Simulation summary

Task: estimate the HSE06+D3 result for Pb<sub>18</sub>TiSnO<sub>22</sub> (I4, #79).
Answer: average volume per atom 17.7 A^3/atom

Q: What does r²SCAN give for silver orthoborate (R32, #155)?
A: The magnetic moment per atom is 0.00 μ_B/atom.

Q: What does r²SCAN give for Nb<sub>4</sub>WSi<sub>3</sub> (I4/mcm, #140)?
A: The average formation energy E<sub>f</sub> for a vacancy set is 1.82 eV.

Task: estimate the r²SCAN result for the (100) surface plane of YNi<sub>4</sub>In<sub>6</sub> (I-42m, #121) (ISPIN = 1).
Answer: surface energy per unit area 1.31 J m-2

Task: estimate the HSE06+D3 result for Ag<sub>2</sub>HgSnSe<sub>2</sub>S<sub>2</sub> (C2, #5).
Answer: computed E<sub>g</sub>^dir 0.77 eV, computed band gap including spin-orbit coupling 0.74 eV, D<sub>calc</sub> 6.23 g/cc and formation energy with respect to competing phases 30 meV atom⁻¹

Q: What does HSE give for Dy<sub>3</sub>InSe<sub>2</sub> (Immm, #71) (remark: 4f levels left out)?
A: The computed band gap E<sub>g</sub> is 0.00 eV.

Task: estimate the r²SCAN result for La<sub>3</sub>InGe (Fmm2, #42).
Answer: bulk modulus B 49 GPa

Q: What does r²SCAN give for the (110) surface plane of beta-ZrPt?
A: The surface energy per unit area is 1.31 J m-2.